First-principles data

reaction Ni(O2CH)2(g) → Ni(O2CH)(g) + O2CH(g) / r2SCAN-D4//ωB97X-D3(BJ) (remark: not checked against measurements; a ground state's spin is unsure) / bond dissociation energy at 0 K: 4.21 eV
formation of RhH(OH)Cl(CO) from RhCl(CO) and H2O by gas-phase oxidative addition / PW6B95-D3(BJ)//ωB97X-D3(BJ) (remark: the same calculation in ωB97M-V missed its lab check on activation energies) / activation enthalpy at 298 K (from separated reactants, singlet path): 49.0 kJ/mol
O vacancy near the interface in HfO2/SiO2/Si(110), 1.6 Å into the amorphous SiO2 from interface 2, the first interface of SiO2 with HfO2, at a site bonded to 2 Si, Fermi level at the VBM of Si, against O2 molecules / HISS (remark: one site in one model; not checked against measurements) / formation energy (charge 0): 5.23 eV
monoclinic HfO2, space group P21/c, doped with scandium (6.25% of cation sites) and containing 1.56% compensating oxygen vacancies, clamped to the polar phase's (111) plane at +3% biaxial strain, in its own lowest orientation, one quasi-random Hf30Sc2O63 cell / r2SCAN+rVV10 / effective coordination number of Sc: 6.1 / mean bond length of Sc: 2.129 Å / effective coordination number of Hf: 6.6 / mean bond length of Hf: 2.124 Å / effective coordination number of O: 3.4 / mean bond length of O: 2.123 Å
antipolar Pbca Hf0.5Zr0.5O2 co-doped with 6.25% Gd and 3.12% Ti on the cation sublattice and charge-compensated by 1.56% vacancies on the O sublattice, stress-free, one quasi-random Zr15Hf14Gd2TiO63 cell / HSE06 on r2SCAN+rVV10 geometries (remark: not checked against measurements; 4f levels left out) / theoretical band gap (counting any defect levels): 4.88 eV
amorphous Ga-Zn oxide (Ga:Zn = 1:1), O atom (bonded to 3 Ga; 2.94 Å from the defect) at an O vacancy (charge 0; the missing O was bonded to 3 Ga; nearest metals Ga at 1.5 Å, Ga at 1.7 Å, Ga at 2.7 Å, Zn at 3.1 Å and Zn at 3.2 Å) / HSE06 on r2SCAN geometries (remark: such values missed their lab check; a learned potential made the glass) / quadrupole coupling C_Q of ¹⁷O: 3.74 MHz
anatase titania, point defect Cr_{i} / DD-RSH-CAM (remark: this charge state isn't settled) / distance from the Cr atom to its nearest neighbour, O (charge +5): 1.61 Å / distance from the Cr atom to its nearest neighbour, O (charge +4): 1.73 Å / distance from the Cr atom to its nearest neighbour, O (charge +3): 1.90 Å / distance from the Cr atom to its nearest neighbour, O (charge +2): 1.95 Å
vacancy-compensated Be-doped wurtzite AlN (Be on 12.5% of cation sites, vacancies on 4.17% of N sites), stress-free, one quasi-random Al42Be6N46 cell / r2SCAN+rVV10 (remark: the same calculation in HSE06 missed its lab check) / theoretical band gap (counting any defect levels): 2.43 eV
lutetium-doped tetragonal Hf0.5Zr0.5O2 (space group P42/nmc) with Lu on 6.25% of its cation sites and compensating vacancies on 1.56% of its O sites, clamped to the polar phase's (001) plane at -2% biaxial strain, in its own lowest orientation, one quasi-random Hf15Zr15Lu2O63 cell / r²SCAN (remark: the same calculation in r2SCAN+rVV10 missed its lab check) / mean static permittivity (at fixed strain): 40.2 / static permittivity normal to the film (at fixed strain, with its fourfold axis in the film's plane): 53.1 / lowest principal static permittivity (at fixed strain): 19.9 / middle principal static permittivity (at fixed strain): 46.6 / highest principal static permittivity (at fixed strain): 54.1
amorphous indium-gallium oxide (1:1 In:Ga), Ga atom (bonded to 4 O; 3.95 Å from the defect) at an O vacancy (charge +2; the missing O was bonded to 2 In and 1 Ga; nearest metals In at 2.2 Å, In at 2.4 Å, Ga at 2.8 Å, Ga at 3.1 Å and Ga at 3.4 Å) / r²SCAN (remark: such values missed their lab check; a learned potential made the glass; includes a lasting rearrangement of the glass) / quadrupole coupling C_Q of ⁷¹Ga: 17.6 MHz / field-gradient asymmetry η: 0.38
antipolar o-Hf0.5Zr0.5O2 (Pbca) with 3.12% Be cation substitution compensated by 1.56% vacancies on the O sublattice, stress-free, one quasi-random Zr16Hf15BeO63 cell / r2SCAN+rVV10 (remark: not checked against measurements) / energy relative to the polar Pca21 phase: -6.7 meV per formula unit
metathesis reaction MoOCl4 + Zn(C2H5)2 → MoO(C2H5)Cl3 + Zn(C2H5)Cl in the gas phase / PW6B95-D3(BJ)//ωB97X-D3(BJ) (remark: not checked against measurements) / reaction enthalpy at 298 K: -92.8 kJ/mol
Si(001)/SiO2 interface, Si dangling bond (backed by three Si, a model of the Pb1 centre) near the interface, 0.6 Å into the Si from interface 2, total charge +1, reaction: Si-H → bare Si + H in a nearby bond / HSE06 (remark: one path at one site in one model; this method missed its lab check) / reverse barrier: 0.68 eV
Nb5Si3B (space group P63/mcm), r2SCAN structure / r2SCAN + Boltzmann transport with a constant relaxation time (remark: this method missed its lab check on Hall coefficients for a constant mean free path; the mean Hall coefficient's sign depends on the scattering that is assumed) / ordinary weak-field Hall coefficient at 295 K (negative if electron-like) (field along a): -5.53 ×10⁻¹⁰ m³/C / ordinary weak-field Hall coefficient at 295 K (negative if electron-like) (field along c): 1.78 ×10⁻¹⁰ m³/C / ordinary weak-field Hall coefficient at 295 K (negative if electron-like) (averaged over directions): -3.09 ×10⁻¹⁰ m³/C
reduced-density amorphous InGaZnO4 (ρ = 5.24 g cm⁻³), Zn atom (bonded to 3 O; to 4 O without the defect; 2.99 Å from the defect) at interstitial H (charge -1; as a hydroxyl; nearest metals Ga at 2.4 Å, Zn at 2.5 Å, Ga at 2.6 Å, Zn at 2.6 Å and Zn at 3.0 Å) / r²SCAN (remark: such values missed their lab check; a learned potential made the glass; metals trap two of the electrons, and in HSE06 such forms are almost never as stable as charge +1; includes a lasting rearrangement of the glass) / quadrupole coupling C_Q of ⁶⁷Zn: -13.2 MHz / field-gradient asymmetry η: 0.49
wurtzite AlN co-doped with Li (4.17% of cation sites) and Ta (4.17% of cation sites), stress-free, one quasi-random Al44Li2Ta2N48 cell, single domain / r2SCAN+rVV10 (remark: not checked against measurements) / elastic constant C11: 373 GPa / elastic constant C12: 137 GPa / elastic constant C13: 110 GPa / elastic constant C33: 328 GPa / elastic constant C44: 113 GPa
perovskite superlattice with SrTiO3 and CaZrO3 layered parallel to the (001) plane, 1 and 1 cation planes in turn, stress-free, space group Pc, pseudocubic axes a ≤ b, single domain at 0 K and fixed strain / r2SCAN+rVV10 with PBEsol's Born charges and ε∞ (remark: this method missed its lab check; the cell is polar, so this may be a frozen ferroelectric's response; omits the quantum motion that keeps real SrTiO3 non-polar) / lowest principal static permittivity: 31.8 / middle principal static permittivity: 48.6 / highest principal static permittivity: 74.1
elementary step W(N(CH3)2)2* → W(N(CH3)2)* + N(CH3)2* on tungsten (110) / optB88-vdW//rev-vdW-DF2 (remark: the same calculation in rev-vdW-DF2 missed its lab check) / activation barrier from the adsorbed reactant: 1.29 eV
amorphous In-Ga-Zn oxide (In:Ga:Zn = 5:1:3), O atom (bonded to 3 In and 1 Zn at 2.06 to 2.23 Å), defect-free, quenched sample 4 / LAK on r2SCAN geometries (remark: such values missed their lab check; a learned potential made the glass; the sign means little, as η is near 1) / quadrupole coupling C_Q of ¹⁷O: -0.93 MHz
fcc lithium metal / RPBE + Boltzmann transport with electron-phonon scattering / phonon-limited resistivity at 295 K: 9.09 μΩ cm / electron mean free path at 295 K, as ρλ over the phonon-limited resistivity: 10.6 nm
the reaction SiH2N(CH3)2* → SiHN(CH3)2* + H* on Si-terminated MnP-type RhSi(011) (axes b < a < c) / optB88-vdW//rev-vdW-DF2 (remark: not checked against measurements) / reaction energy (each species adsorbed separately): 0.02 eV
monoclinic HfO2 (space group P21/c), N on O's site next to Si on Hf's site, charge -1, on the O site with 4 Hf at 2.14 to 2.25 Å, atom: Hf with 6 O at 2.07 to 2.27 Å and 1 N at 2.30 Å, 2.3 Å from the defect / r2SCAN ΔSCF (remark: such values missed their lab check, which had only other elements; the frozen core may make Hf's shifts 10 to 20% too large) / core-level Hf 4f binding-energy shift (relative to the perfect crystal): -0.41 eV / initial-state part of the Hf 4f shift (relative to the perfect crystal): -0.35 eV / final-state (screening) part of the Hf 4f shift (relative to the perfect crystal): -0.06 eV
intermediate in the aqueous oxidation of the Si-Si bond of Si(SiH3)(OH)2-SiH3 (a cluster model of silicon) by H2O2 with HF, 3 further explicit waters, etchant at 1 mol/L, its parts already together, multistep oxidation; at this point: adduct / ωB97M-V/SMD//B3LYP-D4 / Si-Si Wiberg bond order (bond to the leaving group): 0.88 / intrinsic atomic orbital charge on the central Si: 1.11 e / intrinsic atomic orbital charge on the leaving Si: 0.29 e
OH/H-terminated Si(100)-(2×1) (one of each per dimer, all OH on the same side of the dimer row), C atom (bonded to 3 H and Ga; one of 3 alike) of intact adsorbed GaMe3, coverage 0.85 per nm² / r2SCAN ΔSCF on r2SCAN+rVV10 geometries (remark: not checked against measurements) / core-level C 1s binding-energy shift (relative to C bonded to 3 H and Ga in gaseous GaMe3): -1.97 eV / initial-state part of the C 1s shift (relative to C bonded to 3 H and Ga in gaseous GaMe3): -0.49 eV / final-state (screening) part of the C 1s shift (relative to C bonded to 3 H and Ga in gaseous GaMe3): -1.48 eV
coincidence interface of Cu(111) with C-terminated 3C-SiC(-1-1-1), matched at 13:9 surface cells, rotated by 13.9°, SiC strained by -1.4% and -1.4% / r2SCAN+rVV10 (remark: not checked against measurements; an idealized interface) / work of cleaving inside the Cu, leaving its interfacial layer attached: 3.98 J/m²
beta-silicon nitride, point defect Ca_{Si}, charge -2, no free-carrier scattering, 1e20 defects/cm³, averaged over directions / r2SCAN + T-matrix and Boltzmann transport (remark: this method missed its lab check on dopants that give free carriers; this method makes the pure crystal's conductivity far too high) / lattice thermal conductivity at 300 K (with only the defect's mass change): 188 W/(m K)
(OH)_Se in free-standing monolayer InSe / dielectric-dependent range-separated hybrid r2SCAN / most stable charge with Fermi level in mid gap: 1 e / highest stable charge: 1 e / lowest stable charge: -1 e
bare Cu(111) slab, (cyclopentadienyl)tris(dimethylamido)hafnium adsorbed on a full inhibitor layer of pyridine (bound by pyridine → C5H4N* + ½ H2; 4.7 per nm²), less one molecule per cell,, 1.48 nm² cell / transition-state theory on optB88-vdW//r2SCAN+rVV10 (remark: not checked against measurements; with estimated vibrations) / Arrhenius activation energy of molecular desorption (250 °C): 1.00 eV / log10 of the rate constant of molecular desorption in s⁻¹ (150 °C): 7.2 / log10 of the rate constant of molecular desorption in s⁻¹ (250 °C): 9.5 / log10 of the rate constant of molecular desorption in s⁻¹ (350 °C): 11.0
thermal Ir ALD process (precursor: Ir(C2H4)2(C5H5), reactants: O3 then H2, substrate: Ir(111)), doses: 10 Pa for 2 s then 100 Pa for 10 s then 100 Pa for 10 s, with 5 s purges / a mean-field microkinetic model on optB88-vdW//rev-vdW-DF2 (worse than guessing on published processes) (remark: this model missed its lab check; the model has no sink for the precursor's carbon, so any that stays limits growth; self-limited growth) / net Ir growth per cycle (200 °C): 0.21 atoms/nm² / net Ir growth per cycle (300 °C): 2.0 atoms/nm²
gaseous GeHEt3, name: triethylgermane / binary-encounter-Bethe (BEB) theory on Hartree-Fock orbitals with an ωB97M-V threshold (remark: not checked against measurements) / peak total electron-impact ionization cross section: 20.7 Å² / electron energy at the peak of the ionization cross section: 71 eV
amorphous hydrogenated silicon carbide (a-SiC:H) containing 42 at.% hydrogen (Si40C44H60 model), one CO molecule, at one cell's lowest site, centred 2.28 Å from the nearest atom of the undisturbed glass, closest contact C to H 2.24 Å / r2SCAN on r2SCAN+rVV10 geometries (remark: not checked against measurements; the glass is a bond-switching model; for the intact gas, which may also react with the glass) / solution energy (from the free gas, negative if bound): 0.28 eV
gas-phase reaction SbH2(NH2) → SbH2 + NH2 / ωB97M(2)//PBE0-D3(BJ) (remark: not checked against measurements) / bond dissociation enthalpy at 298 K: 260.2 kJ/mol